We ran SevenNet-0 (machine-learned potential) on trigonal In3AsSb2 (P3m1) (biaxial ε_∥ = +0.5%, (0001) plane) and found that its strain energy per atom is 0.310 meV per atom and its direction-averaged in-plane stress σ_ip (positive for tension) is 0.291 GPa.
When orthorhombic WTiO5 (Pmn2_1) ([100], [001] shear strain component = +2.4%) is calculated with PET-OMat-S (machine-learned potential), the strain energy per atom is 0.485 meV per atom and the shearing stress is 0.467 GPa.
When orthorhombic ordered Hf0.5Ti0.5VO4 (Cmm2) (-1.2% uniaxial deformation along [100]) is calculated with MACE-MPA-0 (machine-learned potential), the strain energy per atom is 1.360 meV per atom and the uniaxial normal stress (compression negative) is -3.390 GPa.
We ran MACE-MPA-0+D3(BJ) (machine-learned potential) on zinc-blende GaSb (biaxial ε_∥ = +1.6%, (110) plane) and found that its strain energy per atom is 4.837 meV per atom and its direction-averaged in-plane stress σ_ip (positive for tension) is 1.662 GPa.